Simulation summary

Cr4AlCuS8 [F-43m, #216] by r²SCAN → highest mode slope 8.3 cm-1/GPa, highest mode Gruneisen parameter 1.90, least Gruneisen parameter of modes from 50 cm-1 0.0, bulk modulus 98 GPa
MgHg4Se5 [I-4m2] by r²SCAN+rVV10 → highest mode slope 6.3 cm-1/GPa, highest mode Gruneisen parameter 1.14, least Gruneisen parameter of modes from 50 cm-1 1.14, bulk modulus 53 GPa